DFT results

Compound; Symmetry; Theory; Volume [Å³/atom]
Sc₃RhGaAl₂Sn₂; Amm2; DFT-PBEsol; 19.0
Y3ZnAg2; P-3m1; PET-OMAD-S (machine-learned potential); 22.6
ZrPd₈; Immm; DFT-PBEsol; 15.0
BaLaCuS₃; Cmcm; DFT-PBEsol; 24.1
LaYSc2O6; Pmn21; r2SCAN+D3(BJ)-ATM; 12.7
Zr₃MnAl₃Si₂; P6̄2m; DFT-PBEsol; 16.3
Ba2CuAg3O4; C2/m; DFT (r2SCAN); 18.0
Li₄Ba₂As₃P; Amm2; DFT (r2SCAN); 21.8
Hf₈Zr₃TiN₄; C2/m; DFT-PBEsol; 16.9
SrCaZn₂O₄; Pmn2₁; MACE-MPA-0 (machine-learned potential); 13.4
MgBePo2; P-4m2; DFT (r2SCAN); 30.8
YScIr; Pnma; DFT (r2SCAN); 22.0
SrCa₃Si₂; Pmc2₁; PET-OMat-S+D3(BJ) (machine-learned potential); 27.7
Sr₄SnPbS₆; C2; SCAN+rVV10; 26.8
PdSnF6; R-3m; DFT-PBEsol; 12.9
Fe₂Co₅NiPd₄; Cm; PET-OMat-S (machine-learned potential); 12.7